{"compound": "tetragonal BiOCl", "system": "start: r²SCAN", "method": "G0W0@r2SCAN", "least direct gap by G0W0 from r2SCAN [eV]": 4.39, "excess of the least direct gap over the band gap by G0W0 from r2SCAN [eV]": 0.36, "observed": "smallest direct gap = 3.5 eV (298 K, optical absorption)"}
{"compound": "VO5P", "space_group": "No. 62", "method": "r2SCAN", "formation energy [eV per atom]": -2.41, "observed": "VO5P (phase not stated): formation enthalpy = -1658.5 kJ/mol (298 K)"}
{"compound": "Cs2Se2O5", "space_group": "No. 15", "method": "r2SCAN+rVV10", "magnetic moment [μB per atom]": 0.00}
{"compound": "KCaLuCN2F4", "space_group": "No. 62", "method": "HSE06, on the structure from r2SCAN, of the electrons alone, at long wavelengths", "birefringence in HSE06": 0.237, "refractive index in HSE06": 1.525}